Computed values

At the G0W0@r2SCAN level, orthorhombic Sr2CO4 in Pnma shows a minimum direct gap from r²SCAN-based G₀W₀ of 8.41 eV and a difference between the direct and fundamental band gaps (G0W0 from r2SCAN) of 0.00 eV.